DFT results

hydroxylated monoclinic ZrO2(-111), with 4.5 bridging OH per nm², reaction [C4H10O3P]H* + MoCl5 → [C4H10O3P]MoCl4* + HCl at a full inhibitor layer of butylphosphonic acid (bound by BuPO3H2 + OH* → PC4H10O3* + H2O; 4.5 per nm²), less one molecule per cell,, 1.33 nm² cell, gas at 10 Pa by transition-state theory on HSE06-D3(BJ)//r2SCAN+rVV10 (remark: not checked against measurements; an unconfirmed saddle; the reference layer relaxed to a lower form; with estimated vibrations) → Arrhenius activation energy of the reaction from the adsorbed state (400 °C) 0.90 eV, log10 of the rate constant of the reaction from the adsorbed state in s⁻¹ (400 °C) 5.3, log10 of the reaction probability per collision (400 °C) -6.1
one Cu adatom on free-standing monolayer 1T-PtSe2 with one Pt vacancy by RPBE on r2SCAN+rVV10 geometries (remark: not checked against measurements; may not be converged; a trap on the path costs more to leave; from below, a trap on the path costs more to leave; leaving the opening costs more) → barrier to pass through the sheet from where it lands (from below) 0.90 eV
clean (111) surface of platinum, one impact of a neutral 4 eV Xe atom, incident at 45° from the normal, on a line that passes 1.08 Å from Pt at the top and 1.87 Å from Pt at the top, slab at 0 K, depths below the host's highest atom, negative above it by r2SCAN molecular dynamics (remark: one trajectory, not a mean) → depth of the projectile (at 161.1 fs) -1.97 Å, depth of the projectile (at 173.1 fs) -1.99 Å, depth of the projectile (at 245.1 fs) -2.68 Å, depth of the projectile (at 281.1 fs) -3.14 Å, depth of the projectile (at 317.1 fs) -3.59 Å, depth of the projectile (at 389.1 fs) -4.48 Å
gas-phase reaction Pt(acnac)2 → Pt(acnac) + acnac, acnac: 4-methylamino-3-penten-2-onato by a collision-limit estimate on PBE0-D3(BJ) (remark: not checked against measurements) → log10 of an upper bound on the high-pressure rate constant in s⁻¹ (200 °C) -28.8, log10 of an upper bound on the high-pressure rate constant in s⁻¹ (300 °C) -19.9, log10 of an upper bound on the high-pressure rate constant in s⁻¹ (400 °C) -13.6
Ti5Si3 in P63/mcm, Si vacancy by r2SCAN + transition-state theory with r2SCAN vibrations (remark: this method missed its lab check on diffusion in compounds; a lower path may exist; uses lower magnetic states in which it wasn't relaxed) → log10 of the defect's own diffusion coefficient in cm²/s at 300 °C (in the basal plane) -36.6
4H-SiC in P63mc, P on Si's site next to a vacancy of Si, 4H polytype, charge -1, spin 1, on the hexagonal site of Si and the quasi-cubic site of Si, about Cs symmetry, nucleus: Si with 4 C at 1.82 to 1.90 Å, 1.82 Å from the atom with the most spin, mean of 2 alike by DFT-HSE06 → net spin on the atom (in its Voronoi cell) 0.002 electrons, net s spin on the atom (in its PAW sphere) -0.003 electrons, net p spin on the atom (in its PAW sphere) -0.007 electrons, net d spin on the atom (in its PAW sphere) 0.008 electrons
Cd-substituted polar orthorhombic HfO2 with Cd on 3.12% of cation sites and 1.56% of the O sites vacant to compensate it, stress-free, one quasi-random Hf31CdO63 cell, uniform polarization reversal with the polar and spacer layers swapping roles by DFT (LDA) (remark: not checked against measurements; another path to the same state is lower) → switching barrier 142.8 meV per formula unit
amorphous InGaZnO4 of low density (5.24 g/cm³), O atom (bonded to 1 In, 1 Ga and 1 Zn; to 1 In and 2 Ga without the defect; 2.16 Å from the defect) at an O vacancy (charge +2; the missing O was bonded to 1 Ga and 3 Zn; nearest metals Zn at 1.8 Å, Ga at 2.0 Å, Zn at 2.8 Å, Zn at 2.8 Å and In at 3.5 Å) by DFT-r2SCAN (remark: not checked against measurements; a learned potential made the glass; includes a lasting rearrangement of the glass; without the cell's charged background, about 0.2 eV higher per unit of positive charge; with the core hole its sign may differ) → initial-state O 1s binding-energy shift (relative to its element's mean in the defect-free film) 0.06 eV, initial-state O 1s binding-energy shift (relative to the same atom without the defect) -0.20 eV
one adsorbed Ir atom at an A-type step (square microfacet) of Ir(111) with an alternating Ir–Ti step edge by transition-state theory on RPBE with r2SCAN+rVV10's prefactor (remark: the same calculation in r2SCAN+rVV10 missed its lab check on barriers; the added element's arrangement is assumed) → rate per path of descending the step by a hop (25 °C) 2.5 s⁻¹, rate per path of descending the step by a hop (100 °C) 650 s⁻¹, rate per path of descending the step by a hop (250 °C) 370000 s⁻¹, rate per path of descending the step by a hop (400 °C) 1.2e+07 s⁻¹
amorphous SiO2 with 4.1 OH per nm², reaction O-H* + RuO4 → O-RuO3(OH)* at a full inhibitor layer of butyl(dimethylamino)dimethylsilane (bound by SiMe2(nBu)(NMe2) + H* → SiC6H15* + C2H7N; 2.1 per nm²), less one molecule per cell,, 1.45 nm² cell, gas at 10 Pa by transition-state theory on r2SCAN+rVV10 (remark: not checked against measurements; one patch of a glass that a learned potential made; the slab has a lower form; with estimated vibrations) → log10 of the prefactor of the reaction from the adsorbed state in s⁻¹ (250 °C) 11.2, log10 of the rate constant of the reaction from the adsorbed state in s⁻¹ (250 °C) -1.7
Ru(CH3CH(CH2)CH3)F4* → Ru(CH3C(CH2)CH3)F4* + H* on the Al-terminated RuAl(100) surface by rev-vdW-DF2 (remark: this method missed its lab check) → activation barrier from the adsorbed reactant 1.99 eV
wurtzite AlN with 16.7% Zn and 16.7% Zr on the cation sublattice, (0001) film at +3% biaxial strain, one quasi-random Al32Zn8Zr8N48 cell by DFT-PBEsol (remark: the same calculation in r2SCAN+rVV10 missed its lab check) → electromechanical coupling kt² 26.1 %
gaseous IrF2(OH), name: difluoro(hydroxo)iridium by ωB97X-D3(BJ) → Hirshfeld charge on the Ir atom 0.50 e, Hirshfeld charge on each F atom -0.22 e, Hirshfeld charge on the hydroxo ligand -0.06 e, Hirshfeld spin population on the Ir atom 1.48, Hirshfeld spin population on each F atom 0.18, Hirshfeld spin population on the hydroxo ligand 0.15
CH adsorbed on Co/Si-terminated CoSi(100) precovered with 16.2 Si per nm², 1.17 nm² cell by rev-vdW-DF2 (remark: this method missed its lab check on clean surfaces; the surface itself rearranges; the layer rearranges into a lower form than its reference; the layer is metastable) → formation energy (against CH4(g) and H2(g)) 0.03 eV, change in adsorption energy from the clean surface (positive if weaker) -1.23 eV
electron-impact ion-pair formation of Zn⁺ and H⁻ from gas-phase ZnH by r2SCAN-D4//ωB97X-D3(BJ) (remark: not checked against measurements) → thermochemical threshold energy at 0 K 9.84 eV
the reaction Rh(cyclo[CH2CH2CHCHCH2CHCHCH])(Cp)* → Rh(Cp)* + cyclo[CH2CH2CHCHCH2CHCHCH]* on Rh(211) by r2SCAN+rVV10//rev-vdW-DF2 (remark: this method puts whole depositions too far uphill; the slab's lower magnetic state isn't used) → reaction energy (each species adsorbed separately) -0.78 eV
amorphous multicomponent oxide with In, Ga and Zn cations in a mole ratio of 2:1:2, In atom (neighbours O at 2.02, 2.03, 2.14 and 2.22 Å; nearest metal Zn at 2.97 Å; 2.06 Å from the defect) at an O vacancy (charge +1; the missing O was bonded to 1 In, 1 Ga and 1 Zn; nearest metals Ga at 1.7 Å, Zn at 1.9 Å, In at 2.1 Å, Zn at 3.3 Å and In at 3.4 Å) by HSE06 on r2SCAN geometries (remark: not checked against measurements; a learned potential made the glass; this method's Ga and In couplings were 30 to 70% too small in two measured radicals; the isotropic part lacks core polarization; this form is never the stable one in HSE06) → isotropic ¹¹⁵In hyperfine coupling 593 MHz, principal ¹¹⁵In hyperfine value (smallest in size) 554 MHz, principal ¹¹⁵In hyperfine value (middle in size) 556 MHz, principal ¹¹⁵In hyperfine value (largest in size) 670 MHz
aqueous cleavage of the Si-O bond of Si(SiH3)3-OH (a cluster model of silicon) by HF with H3O⁺, 3 further explicit waters, etchant at 1 mol/L, its parts already together, direct path with no adduct by ωB97M-V/SMD//B3LYP-D4 (remark: this method missed its lab check; the change with temperature is unreliable) → Gibbs energy barrier at 80 °C (largest rise from the reactants or any minimum reached first) 55.6 kJ/mol, log10 of the Eyring rate per bond in s⁻¹ (80 °C, 1 mol/L of preassociated etchant) 4.6
trititanium aluminide (Ti3Al) in P63/mmc, hexagonal, site-exchange disorder, long-range order parameter 0.75, where 1 is ordered and 0 random by LDA on PBEsol geometries → density of states at the Fermi level 0.79 states/(eV atom), energy above the perfect crystal 0.048 eV/atom
amorphous Si3N4 with 4.3×10¹⁴ cm⁻² NH2 and 4.3×10¹⁴ cm⁻² NH, reaction [C5H7O2]* + HfCpCl3 → Cl* + [C5H7O2]Hf(C5H5)Cl2 (HfCpCl3 = trichloro(cyclopentadienyl)hafnium) at a full inhibitor layer of acetylacetone (enol) (bound by Hacac + NH2* → C5H7O2* + NH3; 3.4 per nm²), 1.16 nm² cell by HSE06-D3(BJ)//r2SCAN+rVV10 (remark: not checked against measurements; from a constrained structure, not a true saddle; its edge-sharing tetrahedra may be unusually reactive; one patch of a glass that a learned potential made; the slab has a lower form) → transition-state energy (relative to the separated reactants) 3.37 eV, activation barrier (from the adsorbed state) 4.53 eV
CuAl in C2/m, monoclinic, (110) surface, outer planes as cut: Al/Cu/Cu/Cu at depths of 0.0/0.2/0.6/1.0 Å, axes: 12.1 × 4.1 × 6.9 Å by rev-vdW-DF2 (remark: not checked against measurements) → work function 4.58 eV
the gas-phase dissociative ionization e⁻ + TiCl2(OH) → TiCl(OH)⁺ + Cl + 2 e⁻ by PBE0-D3(BJ)//ωB97X-D3(BJ) (remark: not checked against measurements) → thermochemical threshold energy at 0 K 12.07 eV
gas-phase dissociative ionization e⁻ + BCl2(acac) → BCl2⁺ + acac + 2 e⁻, acac: acetylacetonato by PBE0-D3(BJ)//ωB97X-D3(BJ) (remark: not checked against measurements) → thermochemical threshold energy at 0 K 13.08 eV
gaseous HfClBr, name: bromochlorohafnium by PBE0-D3(BJ)//ωB97X-D3(BJ) → electronic energy of the triplet relative to the singlet 0.27 eV
the reaction CO2* → CO* + O* on Si-terminated Mo3Si(110) by harmonic transition-state theory on RPBE//rev-vdW-DF2 (remark: the reactant is unbound in this method, so this means little) → log10 of the forward rate constant in s⁻¹ (200 °C) 12.3, log10 of the forward rate constant in s⁻¹ (300 °C) 12.6, log10 of the forward rate constant in s⁻¹ (400 °C) 12.8
reaction of Al(CH3)2Cl with SiHCl3 to form Al(SiCl3)(CH3)Cl and CH4 in the gas phase by PW6B95-D3(BJ)//ωB97X-D3(BJ) (remark: not checked against measurements) → activation enthalpy at 298 K (from separated reactants, singlet path) 127.0 kJ/mol
gas-phase reaction B(NMe2)(OH)2 → B(OH)2 + NMe2 by ωB97M-V//PBE0-D3(BJ) in PySCF (remark: not checked against measurements) → bond dissociation enthalpy at 298 K 490.8 kJ/mol
gaseous GeCl3(Me-amd), name: trichloro(N,N'-dimethylacetamidinato)germane by ωB97M-V//ωB97X-D3(BJ) → change in the cation's energy on relaxing from the neutral's geometry -0.43 eV
sapphire (alumina), substitutional C on the O site (C_{O}), charge 0, spin 1, about C2 symmetry, nucleus: Al with 5 O at 1.83 to 2.06 Å and 1 C at 2.09 Å, 2.09 Å from the atom with the most spin, mean of 2 alike by DFT-HSE06 (remark: the sign means little, as η is near 1) → quadrupole coupling eQVzz/h of ²⁷Al -3.91 MHz, field-gradient asymmetry η 0.97
CH4 adsorbed on the clean m-HfO2(001) surface, coverage 0.95 per nm², intact by HSE06-D3//r2SCAN+rVV10 (remark: the surface is metastable, as it has a lower form) → adsorption energy (negative if bound) -0.28 eV
tetragonal (P42/nmc) Hf0.5Zr0.5O2 with N on 1.56% of the anion sites and F on 1.56% of the anion sites, stress-free, one quasi-random Hf16Zr16O62NF cell by r2SCAN+rVV10 → effective coordination number of F 2.7, mean bond length of F 2.227 Å, effective coordination number of N 3.9, mean bond length of N 2.110 Å
rhombohedral antimony telluride in R-3m, rhombohedral, N interstitial (N_{i}) by r2SCAN+rVV10 with HSE06 band edges (remark: an unsure finite-size correction; a lower state may be missing; spin-orbit coupling matters here, and is left out; a charge may not be stable; this method missed its lab check) → transition level above valence band (-1/-3) 0.29 eV, transition level below conduction band (-1/-3) 0.14 eV